First-principles data

4H-SiC (P63mc), B on Si's site, 4H polytype, hexagonal (h) Si site, charge -1, no free-carrier scattering, 1e20 defects/cm³, averaged over directions
functional: r2SCAN + T-matrix and Boltzmann transport
remark: this method missed its lab check on dopants that give free carriers; the defect's scattering is probably a little low
lattice thermal conductivity at 200 K: 737 W/(m K)
lattice thermal conductivity at 400 K: 237 W/(m K)
lattice thermal conductivity at 600 K: 142 W/(m K)

cubic diamond (C), Cl_C defect, defects of charge +1 at 1 × 10²⁰ cm⁻³, no scattering by free electrons or holes
functional: HSE06 (partly with r2SCAN force constants) + T-matrix and Boltzmann transport
remark: the same calculation in r2SCAN missed its lab check on dopants that give free carriers; from a small supercell, whose images affect the defect strongly
lattice thermal conductivity at 200 K: 971 W/(m K)
lattice thermal conductivity at 400 K: 435 W/(m K)
lattice thermal conductivity at 600 K: 380 W/(m K)